{"compound": "aminated monoclinic HfO2(001), with 3.8 bridging NH2 and 3.8 bridging OH per nm²", "system": "reaction O-H* + Ru(EtCp)2 → O-Ru(EtCp)* + EtCpH (Ru(EtCp)2 = bis(ethylcyclopentadienyl)ruthenium), 1.06 nm² cell", "method": "optB88-vdW//r2SCAN+rVV10", "remark": "not checked against measurements; the slab has a lower form", "reaction energy (from the separated reactants to the adsorbed products) [eV]": 0.26, "reaction energy (from the separated reactants to the separated products) [eV]": 1.25, "desorption energy of the gaseous product [eV]": 0.99}